1. trigonal Ba3Sc2NbO9 [P-3m1, trigonal], neutral vacant barium site (VBa) (site 1 of 2), 30 atoms per supercell: AM05 electronic density of states near the Fermi level (within about 0.4 eV) 0.710 states/eV per atom